Calculated properties

Co2NiCu6 (P-3m1)
functional: r²SCAN
theoretical VBM–CBM gap: 0.00 eV

La6CoIn2 (I4/mmm), (110) surface, no spin
functional: r²SCAN
γ_surf: 0.59 J/m^2

NiSn2O5 (Pm)
functional: r2SCAN+U+rVV10
theoretical density: 6.78 g/cm^3
ΔE vs. competing phases: 102 meV/atom

ruthenium diselenide (Pa-3), (110) surface plane
functional: r2SCAN+rVV10
γ_surf: 1.63 J/m^2

MnGa3As4 (I-42m)
functional: r²SCAN
enthalpy of formation: -0.35 eV per atom

Ag2NbSbO6 (R3)
functional: r²SCAN
net spin moment: 0.00 μB/atom

TcRu3 (Pmma)
functional: r²SCAN
enthalpy of formation: -0.04 eV per atom

Li6Ni2CuN3 (P-3m1)
functional: r²SCAN
largest local moment: 0.62 μ_B
magnetization: 0.00 T
absolute spin polarisation at the Fermi level: 0.00 %
energy advantage of parallel spin alignment over the best alternative arrangement: -24 meV per magnetic atom